Calculated properties

[PET-OMat-S (machine-learned potential)] Pt3CoGe2Si2 in Pm: Hill shear modulus = 61.33 GPa, E_Hill = 163.6 GPa, νH = 0.333, aggregate compressional wave velocity VP = 4.597 km/s, aggregate shear-wave velocity VS = 2.299 km/s, Debye temperature derived from elastic moduli = 310.5 K
[MACE-MPA-0 (machine-learned potential)] BaPbSn2O6 in P4/mmm: Hill shear modulus = 79.00 GPa, E_Hill = 198.8 GPa, single-crystal elastic constant C11 = 241.8 GPa, single-crystal elastic constant C12 = 85.84 GPa, single-crystal elastic constant C13 = 82.44 GPa, single-crystal elastic constant C33 = 248.2 GPa